When a Ga atom (bonded to 4 O; 2.42 Å from the defect) at an O vacancy with two H 3.4 and 5.8 Å away (charge +2; as one H on metal and a hydroxyl; the missing O was bonded to 2 Ga and 1 Zn; the metals nearest to the vacant site are Ga at 1.7 Å, Ga at 2.0 Å, Zn at 2.2 Å, Ga at 3.3 Å and Zn at 3.4 Å) in a-Ga-Zn-O (cation ratio Ga:Zn = 2:1) is calculated with LAK on r2SCAN geometries (remark: such values missed their lab check; a learned potential made the glass; includes a lasting rearrangement of the glass), the quadrupole coupling C_Q of ⁷¹Ga is 17.5 MHz.
We ran HSE06 on r2SCAN geometries on a Ga atom (bonded to 4 O; 2.92 Å from the defect) at interstitial H (charge -1; as a hydroxyl; nearest metals Zn at 2.3 Å, Zn at 2.3 Å, Zn at 2.4 Å, Zn at 2.6 Å and Zn at 2.9 Å) in a-Ga-Zn-O (cation ratio Ga:Zn = 1:5) (remark: such values missed their lab check; a learned potential made the glass; it may ionize in a larger cell; metals trap two of the electrons, and in HSE06 such forms are almost never as stable as charge +1; includes a lasting rearrangement of the glass) and found that its quadrupole coupling C_Q of ⁷¹Ga is 13.9 MHz.
When a Ga atom (bonded to 4 O; 3.98 Å from the defect) at an O vacancy (charge 0; the missing O was bonded to 4 In; nearest metals In at 1.7 Å, In at 1.9 Å, In at 2.3 Å, In at 2.4 Å and Ga at 3.5 Å) in amorphous In-Ga oxide (In:Ga = 2:1) is calculated with DFT-r2SCAN (remark: such values missed their lab check; a learned potential made the glass; it may ionize in a larger cell; the sign means little, as η is near 1), the quadrupole coupling C_Q of ⁷¹Ga is -22.0 MHz and the field-gradient asymmetry η is 0.97.
We ran LAK on r2SCAN geometries on a Ga atom (bonded to 4 O; to 5 O without the defect; 3.94 Å from the defect) at an O vacancy (charge 0; the missing O was bonded to 1 In and 2 Ga; nearest metals In at 1.4 Å, Ga at 1.5 Å, Ga at 2.5 Å, In at 3.4 Å and Ga at 3.6 Å) in a-In-Ga-O (cation ratio In:Ga = 1:5) (remark: such values missed their lab check; a learned potential made the glass) and found that its quadrupole coupling C_Q of ⁷¹Ga is -12.8 MHz.
When a Ga atom (bonded to 4 O; to 5 O without the defect; 2.04 Å from the defect) at an O vacancy holding one H (charge +1; as H on metal; the missing O was bonded to 1 In and 2 Ga; nearest metals Ga at 2.0 Å, In at 2.1 Å, Ga at 2.2 Å, Ga at 3.1 Å and In at 3.6 Å) in amorphous In-Ga-Zn oxide (In:Ga:Zn = 1:4:1) is calculated with HSE06 on r2SCAN geometries (remark: such values missed their lab check; a learned potential made the glass), the quadrupole coupling C_Q of ⁷¹Ga is -25.1 MHz.
When a Ga atom (bonded to 4 O at 1.82 to 1.88 Å) in amorphous In-Ga-Zn-O (In:Ga:Zn = 1:1:4) (melt-quench model no. 5, without defects) is calculated with DFT-r2SCAN (remark: such values missed their lab check; a learned potential made the glass), the quadrupole coupling C_Q of ⁷¹Ga is 10.7 MHz and the field-gradient asymmetry η is 0.82.
We ran DFT-r2SCAN on a Ga atom (bonded to 5 O; to 4 O without the defect; 3.46 Å from the defect) at interstitial H (charge -1; as H on metal; nearest metals Zn at 1.7 Å, Zn at 1.9 Å, Zn at 2.0 Å, Zn at 3.1 Å and Zn at 3.4 Å) in amorphous In-Ga-Zn-O (In:Ga:Zn = 1:3:6) (remark: such values missed their lab check; a learned potential made the glass; usually not the lowest form at this charge; includes a lasting rearrangement of the glass) and found that its quadrupole coupling C_Q of ⁷¹Ga is -14.0 MHz and its field-gradient asymmetry η is 0.49.
When a Ga atom (bonded to 5 O; to 4 O without the defect; 3.55 Å from the defect) at an O vacancy with one H 2.9 Å away (charge -1; as H on metal; the missing O was bonded to 3 Ga; the metals nearest to the vacant site are Ga at 1.3 Å, Ga at 1.6 Å, Ga at 2.6 Å, Ga at 3.5 Å and Ga at 3.5 Å) in Ga2O3 (amorphous) is calculated with LAK on r2SCAN geometries (remark: such values missed their lab check; a learned potential made the glass; metals trap two of the electrons), the quadrupole coupling C_Q of ⁷¹Ga is 31.6 MHz.
When a Ga atom (bonded to 4 O at 1.80 to 1.89 Å) (the 3rd highest in coupling of 3 such) in a-Ga-Zn-O (cation ratio Ga:Zn = 5:1) (melt-quench model no. 7, without defects) is calculated with DFT-r2SCAN (remark: such values missed their lab check; a learned potential made the glass), the quadrupole coupling C_Q of ⁷¹Ga is -16.4 MHz and the field-gradient asymmetry η is 0.61.
When a Ga atom (neighbours O at 1.84, 1.92, 2.00 and 2.02 Å; H at 1.75 Å; nearest metal In at 3.04 Å; 1.75 Å from the defect) at an O vacancy holding one H (charge +1; as H on metal; the missing O was bonded to 2 In and 1 Ga; nearest metals Ga at 1.8 Å, In at 2.2 Å, In at 2.3 Å, In at 3.6 Å and Ga at 3.7 Å) in amorphous In-Ga-Zn oxide (In:Ga:Zn = 3:2:1) is calculated with DFT-r2SCAN (remark: such values missed their lab check; a learned potential made the glass), the quadrupole coupling C_Q of ⁷¹Ga is -13.8 MHz and the field-gradient asymmetry η is 0.73.
When a Ga atom (bonded to 4 O; to 5 O without the defect; 2.40 Å from the defect) at an O vacancy (charge 0; the missing O was bonded to 1 In and 2 Ga; nearest metals In at 1.3 Å, Ga at 1.8 Å, Ga at 2.4 Å, In at 3.3 Å and Zn at 3.5 Å) in amorphous In-Ga-Zn-O (In:Ga:Zn = 2:3:1) is calculated with DFT-r2SCAN (remark: such values missed their lab check; a learned potential made the glass), the quadrupole coupling C_Q of ⁷¹Ga is 25.0 MHz and the field-gradient asymmetry η is 0.56.
We ran DFT-r2SCAN on a Ga atom (bonded to 4 O at 1.79 to 1.88 Å) in a-Ga-Zn-O (cation ratio Ga:Zn = 1:1) (melt-quench model no. 4, without defects) (remark: such values missed their lab check; a learned potential made the glass) and found that its quadrupole coupling C_Q of ⁷¹Ga is 15.0 MHz and its field-gradient asymmetry η is 0.83.
We ran DFT-r2SCAN on a Ga atom (bonded to 4 O; 3.64 Å from the defect) at interstitial H (charge -1; as H on metal; nearest metals Zn at 1.6 Å, Zn at 2.0 Å, Zn at 2.7 Å, Zn at 2.9 Å and Zn at 3.0 Å) in amorphous Ga-Zn oxide (Ga:Zn = 1:2) (remark: such values missed their lab check; a learned potential made the glass; usually not the lowest form at this charge; includes a lasting rearrangement of the glass) and found that its quadrupole coupling C_Q of ⁷¹Ga is 13.2 MHz and its field-gradient asymmetry η is 0.31.
We ran DFT-r2SCAN on a Ga atom (bonded to 5 O; 3.76 Å from the defect) at interstitial H (charge -1; as a hydroxyl; nearest metals Zn at 2.3 Å, In at 2.5 Å, Zn at 2.6 Å, In at 2.8 Å and In at 2.8 Å) in amorphous In-Ga-Zn-O (In:Ga:Zn = 2:1:3) (remark: such values missed their lab check; a learned potential made the glass; it may ionize in a larger cell; metals trap two of the electrons, and in HSE06 such forms are almost never as stable as charge +1) and found that its quadrupole coupling C_Q of ⁷¹Ga is 10.4 MHz and its field-gradient asymmetry η is 0.66.
We ran DFT-r2SCAN on a Ga atom (bonded to 5 O at 1.82 to 2.25 Å) in amorphous In-Ga oxide (In:Ga = 1:2) (defect-free, quenched sample 8) (remark: such values missed their lab check; a learned potential made the glass) and found that its quadrupole coupling C_Q of ⁷¹Ga is 22.7 MHz and its field-gradient asymmetry η is 0.55.
We ran HSE06 on r2SCAN geometries on a Ga atom (bonded to 4 O; 3.42 Å from the defect) at an O vacancy with one H 2.5 Å away (charge -1; as H on metal; the missing O was bonded to 1 In and 2 Zn; the metals nearest to the vacant site are Zn at 1.2 Å, In at 1.9 Å, Zn at 2.8 Å, Ga at 3.1 Å and Ga at 3.4 Å) in underdense amorphous InGaZnO4 of density 5.24 g/cm³ (remark: such values missed their lab check; a learned potential made the glass; metals trap two of the electrons, and in HSE06 such forms are almost never as stable as charge +1) and found that its quadrupole coupling C_Q of ⁷¹Ga is -13.2 MHz.
When a Ga atom (bonded to 4 O; 3.51 Å from the defect) at interstitial H (charge -1; as a hydroxyl; nearest metals Zn at 2.3 Å, In at 2.4 Å, In at 2.5 Å, In at 3.0 Å and In at 3.2 Å) in amorphous In-Ga-Zn-O (In:Ga:Zn = 3:1:1) is calculated with LAK on r2SCAN geometries (remark: such values missed their lab check; a learned potential made the glass; it may ionize in a larger cell; metals trap two of the electrons, and in HSE06 such forms are almost never as stable as charge +1), the quadrupole coupling C_Q of ⁷¹Ga is 26.8 MHz.
When a Ga atom (bonded to 4 O at 1.80 to 1.96 Å) in amorphous In-Ga-Zn-O (In:Ga:Zn = 1:1:2) (melt-quench model no. 7, without defects) is calculated with HSE06 on r2SCAN geometries (remark: such values missed their lab check; a learned potential made the glass), the quadrupole coupling C_Q of ⁷¹Ga is 23.0 MHz.
When a Ga atom (bonded to 4 O; 3.94 Å from the defect) at an O vacancy holding one H (charge -1; as H on metal; the missing O was bonded to 2 In and 2 Zn; nearest metals In at 2.0 Å, Zn at 2.0 Å, In at 2.1 Å, Zn at 2.3 Å and Ga at 3.4 Å) in amorphous In-Ga-Zn-O (In:Ga:Zn = 2:1:2) is calculated with HSE06 on r2SCAN geometries (remark: such values missed their lab check; a learned potential made the glass; it may ionize in a larger cell; metals trap two of the electrons, and in HSE06 such forms are almost never as stable as charge +1), the quadrupole coupling C_Q of ⁷¹Ga is 13.7 MHz.
When a Ga atom (bonded to 5 O at 1.87 to 2.04 Å) in amorphous In-Ga oxide (In:Ga = 3:1) (defect-free, quenched sample 7) is calculated with DFT-r2SCAN (remark: such values missed their lab check; a learned potential made the glass), the quadrupole coupling C_Q of ⁷¹Ga is 21.3 MHz and the field-gradient asymmetry η is 0.47.